With r2SCAN+rVV10, we obtain for CoSi2Bi [P21/c] a formation energy of -0.26 eV per atom.
With r2SCAN+rVV10, we obtain for SnPdFeGeS4 [Pc] a formation energy of -0.45 eV per atom.
With r²SCAN, we obtain for FeMnSc [Cmcm] a formation energy of -0.06 eV per atom.
Calculations on AsTeO4Br [P21] with r2SCAN+rVV10 yield a formation energy of -1.06 eV per atom.
Calculations on VSr3Sb3 [Cmce] with r²SCAN yield a formation energy of -0.95 eV per atom.
Calculations on Zr3C [P-3m1] with r²SCAN yield a formation energy of -0.44 eV per atom.
Calculations on Zr3HfTh2Se6S6 [P1] with rev-vdW-DF2 yield a formation energy of -1.59 eV per atom.
Calculations on perovskite TcCaO3 with r²SCAN yield a formation energy of -2.43 eV per atom.
Calculations on Fe3CuO6 [Ia-3] with HSE06 yield a formation energy of -1.36 eV per atom.
With r²SCAN, we obtain for Zn4CdO5 [Cmc21] a formation energy of -1.55 eV per atom.
With r²SCAN, we obtain for CoCr2P3 [Pnma] a formation energy of -0.50 eV per atom.
With r2SCAN0, we obtain for boron oxide [Pbcn] a formation energy of -2.59 eV per atom. As measured, B2O3 (phase not stated) has a formation enthalpy of -1272.8 kJ/mol (298 K, crystalline).